Simulation summary

F-43m SiGe host with magnesium incorporated at 1.56% of the germanium lattice positions (3.7×10²⁰ cm⁻³), ordered alloy supercell, periodic charge-neutral doping, pristine r2SCAN lattice constants, SOC not included by r2SCAN meta-GGA (remark: not checked against measurements; its carriers are neither clearly free nor bound; the valence band edge is ill-defined) => calculated center of gravity of the minority-spin in-gap impurity band relative to the valence-band maximum 0.13 eV, calculated lower edge of the minority-spin impurity band in the gap relative to the VBM -0.02 eV, calculated in-gap impurity band (IB) upper edge for minority spin (VBM = 0) 0.30 eV, band filling of the minority-spin impurity states in the gap 19 %, degree of localisation on Mg of the minority-spin impurity band in the gap 4 %, contribution of the atoms neighboring Mg to the minority-spin in-gap impurity band 27 %